Y₂Ru₄IrB₄(111) (space group Fmmm), Y-terminated, with B beneath; r²SCAN; work function φ: 3.30 eV
Ba₂BN₂F (space group Pnma), vacancy on the fluorine sublattice; r2SCAN with HSE06 band edges; number of unpaired electrons per defect of charge +1: 0.00; number of unpaired electrons per defect of charge 0: 1; number of unpaired electrons per defect of charge -1: 0.00